(110) PbClBr surface [No. 62], slab thickness = 7.8 Å by HSE06 => mean distance to the nearest neighbour 2.805 Å, distance between the film's outermost nuclei 7.635 Å, shortest distance between two atoms 2.615 Å